Simulation summary

| Compound | Space group | Functional | Result |
|---|---|---|---|
| tetragonal Cs2ScBr5 | No. 123 | HSE06 hybrid DFT | ρ 3.496 g/cc; mean nearest-neighbor separation 2.950 angstrom; lattice parameter along the a axis 7.938 angstrom; length of lattice vector c 5.355 angstrom; mean distance between the Br site and its first-shell neighbors 2.646 angstrom |
| Ba2NiPtO6 | P3m1 | DFT (PBEsol) | G_Hill 21.93 GPa; E_Hill 59.71 GPa; stiffness matrix element C11 137.5 GPa; stiffness matrix element C12 50.31 GPa; stiffness matrix element C13 22.47 GPa |